Simulation summary

the reaction AlI3* → AlI2* + I* on Al-terminated θ-CuAl2(001) precovered with 15.7 Al per nm² (1.46 nm² of surface per periodic cell) was studied in rev-vdW-DF2, where its Al-I distance in the transition state (breaking bond) equals 3.48 Å, its magnitude of the transition state's imaginary frequency (rigid slab) equals 25 cm-1, its net Bader charge on the adsorbate in the transition state equals -1.17 e and its zero-point correction to the forward barrier equals -0.01 eV.